interstitial In near the interface of amorphous HfO2 on amorphous In3GaZn2O8, 0.5 Å into the amorphous HfO2 from interface 1, bonded to 5 O at charge +3, bonded to 5 O + 1 Zn at charge +1
functional: HISS
remark: one site in one model; includes a wider rearrangement of the stack; the defect moves or rebonds away from this site; not converged with the cell's size; the same calculation in HSE06 missed its lab check
(+3/+1) charge transition level above the VBM of amorphous In$_{3}$GaZn$_{2}$O$_{8}$: 2.93 eV

O-deficient site (V_O) with added N close to the a-Al$_{2}$O$_{3}$/a-In$_{3}$GaZn$_{2}$O$_{8}$ interface, at a depth of 0.4 Å in amorphous Al$_{2}$O$_{3}$ from interface 2
functional: DFT-r2SCAN
remark: one site in one model; includes a wider rearrangement of the stack; an unsure charge correction; the same calculation in HSE06 missed its lab check
(+5/+4) charge transition level above the VBM of amorphous In$_{3}$GaZn$_{2}$O$_{8}$: 0.29 eV